DFT results

Crystal	Symmetry	Method	Isochoric specific heat at 298 K [J/(g K)]
iron zirconium telluride (FeZrTe)	F-43m	r²SCAN	0.253